GGA-PBE gives HfZrO4 (I-4m2) a formation energy of -3.43 eV/atom. GGA-PBEsol gives ordered W0.375Mo0.625N (Cm, monoclinic) a formation energy of -0.56 eV/atom. GGA-PBE gives tetragonal rutile tin(IV) oxide a formation energy of -1.64 eV/atom. In experiments on it, the formation enthalpy is -580.8 kJ/mol, or -2.007 eV/atom (cassiterite, 298 K). GGA-PBEsol predicts that GeSc2SeTe3 (Imm2, orthorhombic) has a formation energy of -0.89 eV/atom. GGA-PBEsol predicts that neodymium orthochromite (Pm-3m, cubic) has a formation energy of -2.75 eV/atom. PET-OMAD-S (machine-learned potential) gives Ag6Cl8Mg (Fm-3m, cubic) a formation energy of -0.72 eV/atom. GGA-PBEsol predicts that a 2D form of Sc2SeTe2 has a formation energy of -1.43 eV/atom. GGA-PBE gives IO4Rb (F-43m, cubic) (remark: doubtful) a formation energy of -0.46 eV/atom. GGA-PBEsol predicts that NiPd3PtSi5 (P4mm, tetragonal) (remark: doubtful: it includes the strain energy of another functional's geometry) has a formation energy of -0.33 eV/atom. GGA-PBEsol gives anti-Ruddlesden-Popper OP2Sr4 (I4/mmm, tetragonal) (remark: doubtful: it includes the strain energy of another functional's geometry) a formation energy of -1.58 eV/atom. r2SCAN+D3(BJ) predicts that α-quartz SiO2 (P3221) (remark: doubtful: it includes the strain energy of another functional's geometry) has a formation energy of -2.95 eV/atom. In the lab, it shows a formation enthalpy of -911 kJ/mol (α quartz, 298.15 K). GGA-PBE predicts that MoReSSe3 (P3m1, trigonal) (remark: doubtful: it includes the strain energy of another functional's geometry) has a formation energy of -0.41 eV/atom. MACE-MPA-0+D3(BJ) (machine-learned potential) gives GaIn2LuO6 (R3, rhombohedral) a formation energy of -2.36 eV/atom. optB86b-vdW predicts that barium diiodide (R-3m, rhombohedral) (remark: doubtful: it includes the strain energy of another functional's geometry) has a formation energy of -2.10 eV/atom. As measured, BaI2 (Pnma) has a formation enthalpy of -602 kJ/mol (298 K). r²SCAN gives O4SiZr3 (Imm2, orthorhombic) (remark: doubtful: it includes the strain energy of another functional's geometry) a formation energy of -2.27 eV/atom. MACE-MPA-0 (machine-learned potential) gives ordered In0.6Al0.4P (R3m, rhombohedral) a formation energy of -0.36 eV/atom. GGA-PBEsol predicts that C4GeSi3Sn2 (P3m1, trigonal) (remark: doubtful: it includes the strain energy of another functional's geometry) has a formation energy of 0.18 eV/atom. LDA gives MnN4Sc2Si (P-6m2, hexagonal) (remark: doubtful: it includes the strain energy of another functional's geometry) a formation energy of -1.12 eV/atom. PW91 predicts that InGaAl2P4 (P-4m2) (remark: doubtful: it includes the strain energy of another functional's geometry) has a formation energy of -0.49 eV/atom. r²SCAN predicts that caesium tetraiodomercurate (P21, monoclinic) (remark: doubtful: it includes the strain energy of another functional's geometry) has a formation energy of -1.37 eV/atom. LDA gives MnPtSe2 (P-3m1, trigonal) a formation energy of -0.10 eV/atom. GGA-PBE predicts that Au6Mn3Sr2 (C2/c, monoclinic) has a formation energy of -0.37 eV/atom. GGA-PBEsol gives Li2O6SbTa (R3, rhombohedral) a formation energy of -2.24 eV/atom. GGA-PBE predicts that GeNb3OS4 (P-6m2, hexagonal) has a formation energy of -0.54 eV/atom. r²SCAN predicts that Se3SnSr (Pnma, orthorhombic) (remark: doubtful: it includes the strain energy of another functional's geometry) has a formation energy of -1.11 eV/atom. PW91 gives O6Pb2SnTi (Pmm2, orthorhombic) (remark: doubtful: it includes the strain energy of another functional's geometry) a formation energy of -1.86 eV/atom. LDA gives WMo2Pt6 (C2/m) (remark: doubtful: it includes the strain energy of another functional's geometry) a formation energy of -0.40 eV/atom. PBE+D3(BJ) gives HfSnSSe3 (P3m1) a formation energy of -0.88 eV/atom. GGA-PBEsol predicts that ordered Hf0.5Zr0.5S2 (P-4m2, tetragonal) has a formation energy of -1.38 eV/atom. GGA-PBE gives HfLiO6YZr (I-4, tetragonal) a formation energy of -3.16 eV/atom. SevenNet-0 (machine-learned potential) predicts that lead zirconate titanate 50/50 (P4mm, tetragonal) has a formation energy of -2.41 eV/atom. PET-MAD-S 1.6 (machine-learned potential) gives ordered Zr1.5Hf1.5N4 (Imm2, orthorhombic) a formation energy of -1.89 eV/atom.